When thermal ALD of Mo on Mo(110) using MoO₂I₂ and SiH(CH₃)₃ (doses: 10 Pa for 2 s then 100 Pa for 10 s, with 5 s purges) is calculated with a mean-field microkinetic model on r²SCAN+rVV10//rev-vdW-DF2 (worse than guessing on published processes) (remark: this model missed its lab check; some by-products' volatility is assumed; saturation is unsure, as dense layers rebuild the surface; no growth of Mo, with solid C favoured; that may be false, as this functional puts deposition too far uphill), the net Mo growth per cycle (100 °C) is 0.00 atoms/nm², the net Mo growth per cycle (200 °C) is 0.00 atoms/nm² and the net Mo growth per cycle (300 °C) is 0.00 atoms/nm².